Calculated properties

r2SCAN run on wollastonite-type calcium metagermanate, (0 1 -1) face, top layer O, then O and O, from the bulk band edges finished: electron affinity = 3.2 eV